{"compound": "monoclinic HfO8Si2Sn", "space_group": "Pm", "system": "+3% biaxial strain in the (001) plane", "method": "DFT-PBEsol", "mean electron effective mass [m_e]": 0.39}
{"compound": "NiIn2", "space_group": "I4/mcm", "method": "DFT-PBEsol", "theoretical band gap [eV]": 0.00}
{"compound": "Sc2InN3", "space_group": "P-3m1", "method": "DFT-PBEsol", "formation energy [eV/atom]": -1.32}
{"compound": "PtPd2Ni3Si3", "space_group": "Amm2", "method": "DFT-PBE", "longest distance from Pd to its first shell of neighbours [Å]": 2.780}
{"compound": "monoclinic ordered InGa0.5Al0.5O3", "space_group": "Cm", "system": "+4.5% biaxial strain in the (001) plane", "method": "MACE-MPA-0 (machine-learned potential)", "energy relative to the unstrained cell [meV/atom]": 21.74, "mean in-plane stress, positive in tension [GPa]": 5.872}
{"compound": "orthorhombic HgP2Sr2", "space_group": "Ibam", "method": "PET-OMat-S (machine-learned potential)", "bulk modulus [GPa]": 46}
{"compound": "monoclinic NbNi2Sc", "space_group": "Pm", "system": "+2.4% uniaxial strain along [100]", "method": "DFT-PBEsol", "theoretical band gap [eV]": 0.00}
{"compound": "cubic FeIr3", "space_group": "Pm-3m", "method": "PET-OMat-S (machine-learned potential)", "remark": "not the ground state", "volume [Å³/atom]": 13.9}